Si2CGe in P-4m2, #115, +1% isotropic strain within the (001) plane / PET-OMAD-S (machine-learned potential) / lowest optical phonon frequency at Γ (imaginary shown as negative): 172.1 cm⁻¹
YSc3In3N7 in R3m, #160 / PET-OMAD-S (machine-learned potential) / lowest optical phonon frequency at Γ (imaginary shown as negative): 62.34 cm⁻¹
zinc-blende ZnS in F-43m, #216, uniaxial ε_[111] = +2%, ε⊥ = 0 / Stillinger-Weber (force field) / lowest optical phonon frequency at Γ (imaginary shown as negative): 463.9 cm⁻¹
InCu3O2 in R-3m, #166, (0001) plane strained biaxially by +3.6%, remaining dimensions unchanged / CHGNet 0.3.0 (machine-learned potential) / lowest optical phonon frequency at Γ (imaginary shown as negative): -58.78 cm⁻¹
ordered Ge0.875Si0.125 in Amm2, #38, [001], [100] shear strain component = +6.75% / Tersoff (force field) / lowest optical phonon frequency at Γ (imaginary shown as negative): 104.7 cm⁻¹
tetragonal barium titanate, under uniaxial strain of +1% in the [100] direction / rigid-ion Morse (force field) (remark: doubtful) / lowest optical phonon frequency at Γ (imaginary shown as negative): 190.5 cm⁻¹
LaB2 in P6/mmm, #191 / GGA-PBEsol / lowest optical phonon frequency at Γ (imaginary shown as negative): 283.2 cm⁻¹
In3Bi in Fm-3m, #225, cell parameters taken from Li3Bi / PET-OMat-S (machine-learned potential) / lowest optical phonon frequency at Γ (imaginary shown as negative): 144.3 cm⁻¹